DFT results

Formula & Space group & Theory & Remark & Result \\
\hline
HgMn₂Te₂ & I4/mmm, no. 139 & r2SCAN+rVV10 & - & largest local moment 4.18 Bohr magnetons; μ_0M 0.00 T; energy of the lowest non-ferromagnetic order relative to the ferromagnetic state -338 meV per magnetic atom \\
Sr₂Mn₂NCl₅ & P4̄2₁m, no. 113 & r2SCAN+U+rVV10 & - & largest local moment 3.76 Bohr magnetons; μ_0M 0.00 T; energy of the lowest non-ferromagnetic order relative to the ferromagnetic state -269 meV per magnetic atom \\
Ti₄RuGe & P3m1, no. 156 & r²SCAN & the magnetic order is undecided & largest local moment 1.07 Bohr magnetons; μ_0M 0.04 T; unsigned degree of spin polarisation at E_F 1 %; energy of the lowest non-ferromagnetic order relative to the ferromagnetic state -15 meV per magnetic atom \\
Cr₂GeO₅ & P1̄, no. 2 & r2SCAN+U & - & largest local moment 2.41 Bohr magnetons; μ_0M 0.00 T; energy of the lowest non-ferromagnetic order relative to the ferromagnetic state -20 meV per magnetic atom \\
TiTaFe₄Ge₂ & P4/mmm, no. 123 & r²SCAN & - & largest local moment 1.52 Bohr magnetons; μ_0M 0.00 T; unsigned degree of spin polarisation at E_F 0.00 %; energy of the lowest non-ferromagnetic order relative to the ferromagnetic state -88 meV per magnetic atom \\
CuGa₃O₆ & R3̄, no. 148 & r²SCAN & - & largest local moment 0.90 Bohr magnetons; μ_0M 0.00 T; energy of the lowest non-ferromagnetic order relative to the ferromagnetic state -102 meV per magnetic atom \\
LiGdCl₂ & P6₃/mmc, no. 194 & r²SCAN & - & largest local moment 7.27 Bohr magnetons; μ_0M 0.00 T; energy of the lowest non-ferromagnetic order relative to the ferromagnetic state -105 meV per magnetic atom \\
Ag2CuPO4 & P-1 & r2SCAN+rVV10 & the magnetic order is undecided & largest local moment 0.62 Bohr magnetons; μ_0M 0.10 T; unsigned degree of spin polarisation at E_F 83 %; energy of the lowest non-ferromagnetic order relative to the ferromagnetic state 0.0 meV per magnetic atom \\